{"compound": "CdNa₄O₃", "space_group": "Cc", "system": "(001)-oriented surface", "method": "r2SCAN+rVV10", "remark": "may be polar", "surface energy [J/m2]": 0.74}
{"compound": "BeNb₄Si", "space_group": "P4/mcc", "system": "(210)-oriented surface", "method": "r2SCAN", "surface energy [J/m2]": 2.85}
{"compound": "Fe₅SrP₃", "space_group": "Cmcm", "system": "(010)-oriented surface", "method": "r2SCAN", "surface energy [J/m2]": 1.19}
{"compound": "AgGaS2", "space_group": "R-3m", "system": "(01-15) surface", "method": "PBEsol", "remark": "perhaps lowered by a distortion", "surface energy [J/m2]": 0.31}
{"compound": "InCa", "space_group": "Pm3̄m", "system": "(211)-oriented surface", "method": "r2SCAN", "surface energy [J/m2]": 0.74}
{"compound": "Fe6CN3", "space_group": "P1", "system": "(001) surface", "method": "r2SCAN", "surface energy [J/m2]": 1.15}
{"compound": "NiTh4N4", "space_group": "I4/mmm", "system": "(001) surface, no spin", "method": "r2SCAN", "surface energy [J/m2]": 1.19}
{"compound": "Al₂Fe₂YC", "space_group": "P4/mmm", "system": "(103)-oriented surface, no spin", "method": "PBEsol", "surface energy [J/m2]": 2.00}
{"compound": "UBiO₄", "space_group": "R3̄m", "system": "(112̄3)-oriented surface", "method": "r2SCAN", "remark": "perhaps lowered by a distortion", "surface energy [J/m2]": 0.78}
{"compound": "MnPdPt", "space_group": "I4/mmm", "system": "(118) surface", "method": "r2SCAN", "surface energy [J/m2]": 1.70}
{"compound": "GaIrRh₂Mn₄", "space_group": "I4̄m2", "system": "(001)-oriented surface", "method": "r2SCAN", "surface energy [J/m2]": 1.87}
{"compound": "GaZn₂AgS₄", "space_group": "Pmn2₁", "system": "(100)-oriented surface", "method": "r2SCAN+rVV10", "surface energy [J/m2]": 0.60}
{"compound": "ZnFe₄TiSi₂", "space_group": "P4/mmm", "system": "(001)-oriented surface", "method": "r2SCAN", "surface energy [J/m2]": 2.18}
{"compound": "Cs₁₀Ge₄MoS₁₆", "space_group": "Cm", "system": "(113̄)-oriented surface", "method": "r2SCAN", "surface energy [J/m2]": 0.14}
{"compound": "OsMgBiBaO₆", "space_group": "R3", "system": "(112̄0)-oriented surface", "method": "r2SCAN", "surface energy [J/m2]": 1.05}
{"compound": "Zn₂CuRu", "space_group": "I4/mmm", "system": "(101)-oriented surface", "method": "r2SCAN", "surface energy [J/m2]": 1.83}
{"compound": "Al₆Fe₃MoSi₂", "space_group": "P4/nmm", "system": "(110)-oriented surface", "method": "r2SCAN", "surface energy [J/m2]": 1.67}
{"compound": "SnNiTa", "space_group": "F4̄3m", "system": "(211)-oriented surface, no spin", "method": "r2SCAN", "surface energy [J/m2]": 1.58}
{"compound": "Co₃Fe", "space_group": "P4/mmm", "system": "(111)-oriented surface", "method": "r2SCAN", "surface energy [J/m2]": 2.52}
{"compound": "Cr₈InCd₃AsSe₃S₁₂", "space_group": "Pm", "system": "(100)-oriented surface", "method": "r2SCAN", "remark": "may be polar", "surface energy [J/m2]": 0.88}
{"compound": "PdCr₄", "space_group": "I4/m", "system": "(310)-oriented surface", "method": "r2SCAN+rVV10", "surface energy [J/m2]": 2.43}
{"compound": "hexagonal nickel antimonide", "system": "(213̄0)-oriented surface, no spin", "method": "r2SCAN", "surface energy [J/m2]": 0.96}
{"compound": "SnBaK₂Te₄", "space_group": "I4̄2m", "system": "(211)-oriented surface", "method": "r2SCAN+rVV10", "surface energy [J/m2]": 0.42}
{"compound": "L21 SnTiCo₂", "system": "(221)-oriented surface", "method": "r2SCAN", "surface energy [J/m2]": 2.28}